Q: What does DFT (r2SCAN) give for N on O's site in a stack of amorphous Al2O3 between Mo(110) electrodes with 6.2 more O per nm² (5.2 Å from the electrode's outer plane at interface 1, in the amorphous Al2O3, at a site bonded to 3 Al, 8.9×10¹³ per cm²) (remark: one site in one model)?
A: The defect charge q for the Fermi level at that of the electrode is -1 e, the change in the electrode's Bader electron count caused by the defect is -0.46, the nitrogen Bader charge is -2.42 e and the distance from the N atom to its nearest bonded neighbour, Al is 1.85 angstrom.

Task: estimate the DFT (r2SCAN) result for La on Zr's site in a stack of monoclinic ZrO2(010) between TiN(001) electrodes with 5.5 more O per nm² (5.9 Å from the electrode's outer plane at interface 1, in the monoclinic ZrO2, at a site bonded to 7 O, 9.2×10¹³ per cm²) (remark: one site in one model).
Answer: defect charge q for the Fermi level at that of the electrode -1 e, change in the electrode's Bader electron count caused by the defect -0.28, lanthanum Bader charge 2.14 e and distance from the La atom to its nearest bonded neighbour, O 2.21 angstrom

Task: estimate the hybrid DFT (HSE06) result for a V_O defect in the Ti3AlC(001)–a-HfO2–Ti3AlC(001) sandwich (N = 7.2×10¹³ cm⁻², a-HfO2 site coordinated to 4 Hf, 9.2 Å from the electrode's outermost plane at interface 1) (remark: one site in one model; includes a false magnetism of the electrode).
Answer: defect charge q for the Fermi level at that of the electrode 0.00 e, change in the electrode's Bader electron count caused by the defect 0.04 and shortest Hf-Hf distance across the vacancy 3.25 angstrom

Task: estimate the DFT (r2SCAN) result for an O vacancy in a stack of amorphous Al2O3 between Pt(111) electrodes (7.5 Å from the electrode's outer plane at interface 1, in the amorphous Al2O3, at a site bonded to 3 Al, 9.9×10¹³ per cm²) (remark: one site in one model; includes another atom's leaving its site; the charge is unsure).
Answer: defect charge q for the Fermi level at that of the electrode 2 e

Q: What does DFT (r2SCAN) give for Al on Hf's site in a stack of monoclinic HfO2(010) between Mo(110) electrodes (7-fold O-coordinated site in m-HfO2, 10.4 Å from the electrode's outermost plane at interface 1, 9.4×10¹³ cm⁻²) (remark: one site in one model)?
A: The defect charge q for the Fermi level at that of the electrode is -1 e, the change in the electrode's Bader electron count caused by the defect is -0.22, the aluminum Bader charge is 2.60 e and the distance from the Al atom to its nearest bonded neighbour, O is 1.85 angstrom.

Q: What does hybrid DFT (HSE06) give for Al on Si's site in a stack of amorphous SiO2 between Mo(110) electrodes with 1.8 more O per nm² (6.6 Å from the electrode's outer plane at interface 1, in the amorphous SiO2, at a site bonded to 4 O, 8.9×10¹³ per cm²) (remark: one site in one model)?
A: The defect charge q for the Fermi level at that of the electrode is -1 e, the change in the electrode's Bader electron count caused by the defect is -0.37, the distance from the Al atom to its nearest bonded neighbour, O is 1.74 angstrom and the aluminum Bader charge is 2.60 e.

Task: estimate the hybrid DFT (HSE06) result for an O vacancy in a stack of monoclinic HfO2(010) between TiN(001) electrodes (6.9 Å from the electrode's outer plane at interface 2, in the monoclinic HfO2, at a site bonded to 4 Hf, 9.4×10¹³ per cm²) (remark: one site in one model).
Answer: defect charge q for the Fermi level at that of the electrode 0.00 e, change in the electrode's Bader electron count caused by the defect 0.00 and shortest Hf-Hf distance across the vacancy 3.29 angstrom

Q: What does LAK give for an O vacancy in a stack of monoclinic HfO2(010) between W(110) electrodes (7.0 Å from the electrode's outer plane at interface 2, in the monoclinic HfO2, at a site bonded to 3 Hf, 9.4×10¹³ per cm²) (remark: one site in one model)?
A: The defect charge q for the Fermi level at that of the electrode is 0.00 e and the change in the electrode's Bader electron count caused by the defect is 0.05.

Q: What does DFT (r2SCAN) give for V_O in TiN(001)/a-Ta2O5/TiN(001) with 5.2 additional O/nm² (N = 8.6×10¹³ cm⁻², a-Ta2O5 site coordinated to 3 Ta, 8.6 Å from the electrode's outermost plane at interface 1) (remark: one site in one model)?
A: The defect charge q for the Fermi level at that of the electrode is 2 e, the change in the electrode's Bader electron count caused by the defect is 0.64 and the shortest Ta-Ta distance across the vacancy is 3.72 angstrom.

Task: estimate the hybrid DFT (HSE06) result for Cl-for-O substitution in the Ru(0001)/a-SiO2/Ru(0001) stack (excess O: 1.1 nm⁻²) (N = 10.5×10¹³ cm⁻², a-SiO2 site coordinated to 2 Si, 9.8 Å from the electrode's outermost plane at interface 2) (remark: one site in one model; the defect moves or rebonds away from this site; run without spin).
Answer: defect charge q for the Fermi level at that of the electrode 1 e, change in the electrode's Bader electron count caused by the defect 0.56, distance from the Cl atom to its nearest bonded neighbour, Si 1.98 angstrom and chlorine Bader charge -0.77 e

Task: estimate the DFT (r2SCAN) result for an O vacancy in a stack of orthorhombic Hf0.5Zr0.5O2 between W(001) electrodes (in o-Hf0.5Zr0.5O2, 6.8 Å from the electrode surface plane at interface 1, 2 Hf + 1 Zr site coordination, areal density 7.5×10¹³ cm⁻²) (remark: one site in one model; another charge is nearly as low).
Answer: defect charge q for the Fermi level at that of the electrode 0.00 e, change in the electrode's Bader electron count caused by the defect 0.01 and closest Hf···Zr contact across the vacant site 3.52 angstrom

Q: What does LAK give for O interstitial in a TiN(001)-electroded amorphous SiO2 stack with 1.7 extra O atoms per nm² of area (6.3 Å from the electrode's outer plane at interface 1, in the amorphous SiO2, 8.6×10¹³ per cm²) (remark: one site in one model)?
A: The defect charge q for the Fermi level at that of the electrode is -1 e, the change in the electrode's Bader electron count caused by the defect is -0.49 and the oxygen Bader charge is -0.92 e.

Q: What does LAK give for V_O in TiN(001)/a-Al2O3/TiN(001) with 5.2 additional O/nm² (N = 8.6×10¹³ cm⁻², a-Al2O3 site coordinated to 4 Al, 9.3 Å from the electrode's outermost plane at interface 2) (remark: one site in one model)?
A: The defect charge q for the Fermi level at that of the electrode is 2 e and the change in the electrode's Bader electron count caused by the defect is 0.72.

Q: What does DFT (r2SCAN) give for a V_O defect in the TaN(001)–a-HfO2–TaN(001) sandwich (N = 8.0×10¹³ cm⁻², a-HfO2 site coordinated to 4 Hf, 7.7 Å from the electrode's outermost plane at interface 1) (remark: one site in one model; only metastable here)?
A: The defect charge q for the Fermi level at that of the electrode is 0.00 e, the change in the electrode's Bader electron count caused by the defect is 0.00 and the shortest Hf-Hf distance across the vacancy is 3.01 angstrom.

Task: estimate the LAK result for La substituting for Al in a stack of amorphous Al2O3 sandwiched between W(110) electrodes, with 6.2 nm⁻² of excess O (N = 8.8×10¹³ cm⁻², a-Al2O3 site coordinated to 5 O, 9.5 Å from the electrode's outermost plane at interface 1) (remark: one site in one model).
Answer: defect charge q for the Fermi level at that of the electrode 0.00 e

Q: What does hybrid DFT (HSE06) give for substitutional N at the O site in an amorphous Al2O3 stack between TaN(001) electrodes with 4.8 extra O/nm² (N = 8.0×10¹³ cm⁻², a-Al2O3 site coordinated to 3 Al, 8.8 Å from the electrode's outermost plane at interface 1) (remark: one site in one model)?
A: The defect charge q for the Fermi level at that of the electrode is -1 e, the change in the electrode's Bader electron count caused by the defect is -0.39, the distance from the N atom to its nearest bonded neighbour, Al is 1.76 angstrom and the nitrogen Bader charge is -2.41 e.

Task: estimate the DFT (r2SCAN) result for an O vacancy in a stack of amorphous SiO2 sandwiched between W(110) electrodes, with an excess of 1.8 O per nm² (N = 8.8×10¹³ cm⁻², a-SiO2 site coordinated to 2 Si, 5.7 Å from the electrode's outermost plane at interface 1) (remark: one site in one model).
Answer: defect charge q for the Fermi level at that of the electrode 0.00 e, change in the electrode's Bader electron count caused by the defect 0.01 and shortest Si-Si distance across the vacancy 2.35 angstrom

Task: estimate the LAK result for O vacancy (V_O) in an MIM stack of amorphous HfO2 with Ru(0001) electrodes (N = 10.5×10¹³ cm⁻², a-HfO2 site coordinated to 3 Hf, 7.5 Å from the electrode's outermost plane at interface 1) (remark: one site in one model; the defect moves or rebonds away from this site).
Answer: defect charge q for the Fermi level at that of the electrode 2 e and change in the electrode's Bader electron count caused by the defect 0.82

Q: What does DFT (r2SCAN) give for an O vacancy in a sandwich of monoclinic HfO2(010) between Pt(111) electrodes (3-fold Hf-coordinated site in m-HfO2, 9.7 Å from the electrode's outermost plane at interface 2, 9.4×10¹³ cm⁻²) (remark: one site in one model)?
A: The defect charge q for the Fermi level at that of the electrode is 2 e, the change in the electrode's Bader electron count caused by the defect is 0.80 and the shortest Hf-Hf distance across the vacancy is 3.64 angstrom.